Calculated properties

amorphous SiO2 with 4.1 OH per nm², band of the bend of OH bonded to Si (mixed with the Si-O stretch of OH bonded to Si; motion of the slab's own bonds; the higher in wavenumber of 2 such; one mode per cell) at the reacting site after the step O-H* + O-SiMe2(NMe2)* → (O)2SiMe2* + HNMe2 (earlier: SiMe2(NMe2)2 binds at O-H and loses NMe2 as HNMe2), 1.5 nm² cell | r2SCAN+rVV10 (remark: not checked against measurements; one small patch, and a learned potential made the glass; the product may have lower forms) | out-of-plane IR intensity per cell 36 km/mol
clean Si(100)-p(2×2) with buckled dimers, band of the Si-Cl stretch of Cl bonded to Si (mixed with the motion of the slab's own bonds; one mode per cell) at the reacting site after the step SiMe3Cl → SiMe3* + Cl*, 1.2 nm² supercell | rev-vdW-DF2 (remark: not checked against measurements; the product may have lower forms) | out-of-plane IR intensity per cell 12 km/mol